Computed values

Crystal & Symmetry & Theory & Net moment [μB/atom] \\
\hline
tetragonal LiMn$_2$CuP$_2$ & P-4m2 & r2SCAN & 0.0 \\